DFT results

r²SCAN run on HfZrCTe (P3̄m1), neutral C vacancy defect (next to 6 Zr), supercell size: 32 atoms finished: average outward displacement of the defect's nearest neighbors = 0.076 Å, largest displacement magnitude among host-lattice atoms = 0.077 Å
GGA-PBEsol run on Fe₂Zr₂CSi₂ (C2/m), (100) surface, film thickness 7.9 Å finished: net spin moment = 0.25 μB/atom
r2SCAN+SOC run on Sc₆AlSn (P4/mmm), Pb dopant on a Sn site, 1/4 substitution finished: DOS within ~0.4 eV of EF = 1.434 states/eV per atom
GGA-PBEsol run on VCrPd₁₄ (P4/mmm), neutral Pd vacancy defect (site 3 of 5), supercell size: 32 atoms (remark: doubtful) finished: DOS within ~0.4 eV of EF = 1.268 states/eV per atom, DOS spin polarization near EF = 6.59 %, total magnetic moment per cell = 3.865 μB, maximum site-projected spin moment = 2.701 μB
r²SCAN run on SrRh₂Sn₂ (I4/mmm), (101) surface, film thickness 4.1 Å (remark: doubtful) finished: DOS within ~0.2 eV of EF = 0.714 states/eV per atom
HSE06 run on MoIr₂Al (P4/mmm), (110) surface, film thickness 6.0 Å finished: work function = 4.82 eV
r²SCAN run on Hf₂ZnIn, film, in (110) orientation,, t ≈ 8 Å, outermost In atoms replaced with Mg finished: work function = 3.99 eV
r²SCAN run on MgZn₂Te₃ (Cmc2₁), neutral Mg vacancy defect, 24-atom supercell, referenced to the pure elements finished: defect formation enthalpy ΔHf = 3.83 eV
r²SCAN run on Fe4Pd4Ni5, (100) film, about 9 Å thick (on the ordered crystal's own axes), with Pt for the outermost Fe finished: theoretical VBM–CBM gap = 0.00 eV
r²SCAN run on Sr₅Ge₂Sb (Fmmm), neutral Sr vacancy defect (9-fold site), supercell size: 32 atoms finished: average outward displacement of the defect's nearest neighbors = -0.082 Å, largest displacement magnitude among host-lattice atoms = 0.589 Å
SOGGA run on RuCo₂NiPtAl₅ (Amm2) (remark: doubtful: it includes the strain energy of another functional's geometry) finished: enthalpy of mixing ΔH_mix from the Amm2 end members RuCo₂Ni₂Al₅ and RuCo₂Pt₂Al₅ = 10.01 meV per atom
optB86b-vdW run on Ga₃N₂As (P6₃mc), neutral Ga vacancy defect (next to 3 N), supercell size: 48 atoms (remark: doubtful) finished: total magnetic moment per cell = 0.351 μB, maximum site-projected spin moment = 0.045 μB
LDA run on Cu₅Al₁₁ (P4mm), Pt dopant on a Cu site (site 2 of 5), dopant: Pt, 20% finished: DOS within ~0.4 eV of EF = 0.349 states/eV per atom
HSE06 run on NbMoHfTiO₈ (P2) finished: maximum site-projected spin moment = 2.494 μB
HSE06 run on potassium polonide (K₂Po) (Fm3̄m), (111) surface, film thickness 9.6 Å finished: theoretical direct gap Eg,dir = 2.380 eV
GGA-PBEsol run on YSc₃In₂N₆ (P3̄m1), Pb dopant on an In site, 1/8 substitution finished: substitution energy = 2.39 eV
PET-OMAD-S (machine-learned potential) run on Au2AgIn (I-4m2), (100) surface, 4.1 Å film finished: surface energy σ = 0.98 J/m2
HSE06 run on Ga4AlBP6 (P3m1), neutral Al-on-B antisite, 48-atom cell, from the pure elements (remark: doubtful: it includes the strain energy of another functional's geometry) finished: defect formation enthalpy ΔHf = -2.29 eV
r2SCAN+D3(BJ) run on 6R-tantalum diselenide, Cl dopant on a Se site (site 2 of 4), 1/16 substitution finished: substitution energy = -0.85 eV
GGA-PBEsol run on ordered GaP₀.₅Sb₀.₂₅As₀.₂₅ (Pm) finished: longitudinal wave velocity of the polycrystalline aggregate = 5.054 km/s, vt (polycrystal) = 2.919 km/s, elastic Debye temperature θD = 341.0 K
GAM run on Ge₆SnSe₈, 2D form finished: ionisation energy = 5.18 eV
HSE12 run on InAlTe₃ (R3m), 2D form, thickness 1 layer (remark: doubtful) finished: work function = 5.57 eV
GGA-PBEsol run on cotunnite HfO2 (Pnma), (010) surface, 8.2 Å film finished: ionisation energy = 7.06 eV
MACE-MPA-0 (machine-learned potential) run on Sn₂HgBi₂ (P4/mbm) (remark: doubtful: it relaxed to a cell whose proportions differ from the given one's by over 8%) finished: volume = 31.4 Å³ per atom